Simulation summary

compound & space group & method & ħω_p [eV] & v$_{F}$,rms [×10⁵ m/s] & bulk resistivity × electron mean free path [×10⁻¹⁶ Ω m²] & ω$_{p}$,min [eV] & maximum plasma frequency [eV] & ρλ along the most favorable axis [×10⁻¹⁶ Ω m²] \\
\hline
Rh-Cu compound Rh$_{3}$Cu$_{7}$ & C2/m & DFT-r2SCAN & 3.75 & 2.59 & 10.5 & 3.02 & 4.09 & 8.87 \\